First-principles data

Q: What does r2SCAN+rVV10 give for bilayer GaNH3F3?
A: The interlayer distance between facing atomic planes is 1.54 Å.